{"compound": "amorphous InGaO_x (In/Ga = 3/1)", "system": "O atom (bonded to 3 In and 1 Ga; to 2 In and 1 Ga without the defect; 2.61 Å from the defect) at an O vacancy holding two H (charge 0; as two H on metals; the missing O was bonded to 3 In and 1 Ga; nearest metals Ga at 2.1 Å, In at 2.2 Å, In at 2.2 Å, In at 2.3 Å and In at 3.6 Å)", "method": "r²SCAN", "remark": "such values missed their lab check; a learned potential made the glass", "C_Q (e²qQ/h) of ¹⁷O [MHz]": 3.23, "η (EFG)": 0.70}
{"compound": "amorphous In-Ga oxide (In:Ga = 2:1)", "system": "O atom (bonded to 4 In; 3.07 Å from the defect) at an O vacancy holding one H (charge -1; as H on metal; the missing O was bonded to 2 In and 1 Ga; nearest metals In at 1.6 Å, Ga at 1.8 Å, In at 2.2 Å, In at 3.5 Å and In at 3.5 Å)", "method": "LAK on r2SCAN geometries", "remark": "such values missed their lab check; a learned potential made the glass; it may ionize in a larger cell; metals trap two of the electrons, and in HSE06 such forms are almost never as stable as charge +1", "C_Q (e²qQ/h) of ¹⁷O [MHz]": 2.74}
{"compound": "amorphous Ga2O3", "system": "O atom (bonded to 3 Ga; 3.68 Å from the defect) at interstitial H (charge -1; as H on metal; nearest metals Ga at 1.5 Å, Ga at 2.6 Å, Ga at 3.4 Å, Ga at 3.4 Å and Ga at 3.5 Å)", "method": "LAK on r2SCAN geometries", "remark": "such values missed their lab check; a learned potential made the glass; usually not the lowest form at this charge", "C_Q (e²qQ/h) of ¹⁷O [MHz]": 4.90}
{"compound": "non-crystalline In–Ga–Zn oxide with [In]:[Ga]:[Zn] = 2:1:3", "system": "O atom (bonded to 3 In and 1 Zn; 3.43 Å from the defect) at an O vacancy (charge +2; the missing O was bonded to 1 Ga and 2 Zn; nearest metals Zn at 2.0 Å, Ga at 2.4 Å, Zn at 2.7 Å, Zn at 2.8 Å and Ga at 3.3 Å)", "method": "HSE06 on r2SCAN geometries", "remark": "such values missed their lab check; a learned potential made the glass; includes a lasting rearrangement of the glass", "C_Q (e²qQ/h) of ¹⁷O [MHz]": 4.58}
{"compound": "amorphous InZnO_x (In/Zn = 1/5)", "system": "O atom (bonded to 4 Zn at 1.95 to 2.01 Å), pristine, quenched model 6", "method": "HSE06 on r2SCAN geometries", "remark": "such values missed their lab check; a learned potential made the glass", "C_Q (e²qQ/h) of ¹⁷O [MHz]": 1.44}
{"compound": "amorphous InGaO_x (In/Ga = 1/1)", "system": "O atom (bonded to 1 In and 2 Ga; 2.75 Å from the defect) at interstitial H (charge +1; as a hydroxyl; nearest metals Ga at 2.5 Å, In at 2.6 Å, Ga at 2.6 Å, Ga at 2.7 Å and In at 2.8 Å)", "method": "LAK on r2SCAN geometries", "remark": "such values missed their lab check; a learned potential made the glass; includes a lasting rearrangement of the glass", "C_Q (e²qQ/h) of ¹⁷O [MHz]": 5.36}
{"compound": "amorphous InGaZnO4 of low density (4.75 g/cm³)", "system": "O atom (bonded to 2 Ga and 1 Zn; 1.80 Å from the defect) at an O vacancy (charge +2; the missing O was bonded to 2 Ga and 2 Zn; nearest metals Ga at 1.7 Å, Zn at 2.1 Å, Ga at 2.5 Å, Zn at 2.7 Å and Ga at 3.1 Å)", "method": "HSE06 on r2SCAN geometries", "remark": "such values missed their lab check; a learned potential made the glass; includes a lasting rearrangement of the glass", "C_Q (e²qQ/h) of ¹⁷O [MHz]": 4.86}
{"compound": "amorphous InZnO_x (In/Zn = 2/1)", "system": "O atom (bonded to 3 In and 1 Zn; 3.57 Å from the defect) (the lower in coupling of 2 such) at an O vacancy (charge +2; the missing O was bonded to 3 In; nearest metals In at 2.0 Å, In at 2.5 Å, In at 3.4 Å, In at 3.5 Å and In at 3.7 Å)", "method": "HSE06 on r2SCAN geometries", "remark": "such values missed their lab check; a learned potential made the glass", "C_Q (e²qQ/h) of ¹⁷O [MHz]": 2.67}
{"compound": "amorphous InZnO_x (In/Zn = 1/3)", "system": "O atom (neighbours Zn at 1.91 Å (which has 4 O), Zn at 1.93 Å (4 O), In at 2.15 Å (4 O); 3.33 Å from the defect) at an O vacancy holding one H (charge -1; as H on metal; the missing O was bonded to 3 In and 1 Zn; nearest metals In at 1.6 Å, In at 2.0 Å, Zn at 2.3 Å, In at 2.7 Å and In at 3.6 Å)", "method": "HSE06 on r2SCAN geometries", "remark": "such values missed their lab check; a learned potential made the glass; it may ionize in a larger cell; metals trap two of the electrons, and in HSE06 such forms are almost never as stable as charge +1", "C_Q (e²qQ/h) of ¹⁷O [MHz]": 4.88, "η (EFG)": 0.69}
{"compound": "amorphous GaZnO_x (Ga/Zn = 1/5)", "system": "O atom (bonded to 2 Ga and 1 Zn; 2.78 Å from the defect) at an O vacancy holding one H (charge +1; as H on metal; the missing O was bonded to 1 Ga and 3 Zn; nearest metals Ga at 1.8 Å, Zn at 2.1 Å, Zn at 2.6 Å, Zn at 2.8 Å and Ga at 3.2 Å)", "method": "LAK on r2SCAN geometries", "remark": "such values missed their lab check; a learned potential made the glass", "C_Q (e²qQ/h) of ¹⁷O [MHz]": 5.24}
{"compound": "amorphous GaZnO_x (Ga/Zn = 1/1)", "system": "O atom (bonded to 1 Ga and 2 Zn at 1.83 to 1.98 Å), pristine, quenched model 4", "method": "HSE06 on r2SCAN geometries", "remark": "such values missed their lab check; a learned potential made the glass", "C_Q (e²qQ/h) of ¹⁷O [MHz]": 5.03}
{"compound": "non-crystalline In–Ga–Zn oxide with [In]:[Ga]:[Zn] = 3:2:1", "system": "O atom (bonded to 2 In, 1 Ga and 1 Zn; 3.18 Å from the defect) at an O vacancy holding one H (charge +1; as H on metal; the missing O was bonded to 1 In, 2 Ga and 1 Zn; nearest metals Ga at 1.9 Å, In at 2.4 Å, Zn at 2.5 Å, Ga at 2.6 Å and Ga at 3.5 Å)", "method": "LAK on r2SCAN geometries", "remark": "such values missed their lab check; a learned potential made the glass", "C_Q (e²qQ/h) of ¹⁷O [MHz]": 2.45}
{"compound": "amorphous GaZnO_x (Ga/Zn = 1/2)", "system": "O atom (bonded to 2 Ga and 2 Zn at 1.91 to 2.24 Å), pristine, quenched model 7", "method": "HSE06 on r2SCAN geometries", "remark": "such values missed their lab check; a learned potential made the glass; the sign means little, as η is near 1", "C_Q (e²qQ/h) of ¹⁷O [MHz]": -3.86}
{"compound": "non-crystalline In–Ga–Zn oxide with [In]:[Ga]:[Zn] = 2:1:2", "system": "O atom (bonded to 1 Ga and 3 Zn; 2.81 Å from the defect) at an O vacancy holding one H (charge +1; as H on metal; the missing O was bonded to 1 In, 1 Ga and 1 Zn; nearest metals Ga at 1.9 Å, Zn at 2.2 Å, Zn at 2.7 Å, In at 3.0 Å and Ga at 3.7 Å)", "method": "r²SCAN", "remark": "such values missed their lab check; a learned potential made the glass", "C_Q (e²qQ/h) of ¹⁷O [MHz]": 4.16, "η (EFG)": 0.54}
{"compound": "amorphous InZnO_x (In/Zn = 1/1)", "system": "O atom (bonded to 3 In and 1 Zn; 3.92 Å from the defect) at interstitial H (charge +1; as a hydroxyl; nearest metals Zn at 2.2 Å, In at 2.6 Å, In at 2.7 Å, In at 2.7 Å and In at 2.9 Å)", "method": "r²SCAN", "remark": "such values missed their lab check; a learned potential made the glass", "C_Q (e²qQ/h) of ¹⁷O [MHz]": -1.72, "η (EFG)": 0.61}
{"compound": "non-crystalline In–Ga–Zn oxide with [In]:[Ga]:[Zn] = 1:2:1", "system": "O atom (bonded to 2 Ga and 1 Zn; 2.35 Å from the defect) at an O vacancy with one H 3.3 Å away (charge -1; as H on metal; the missing O was bonded to 2 Ga and 1 Zn; the metals nearest to the vacant site are In at 1.5 Å, Ga at 1.8 Å, Zn at 2.1 Å, In at 3.2 Å and Ga at 3.3 Å)", "method": "LAK on r2SCAN geometries", "remark": "such values missed their lab check; a learned potential made the glass; metals trap two of the electrons, and in HSE06 such forms are almost never as stable as charge +1", "C_Q (e²qQ/h) of ¹⁷O [MHz]": 5.04}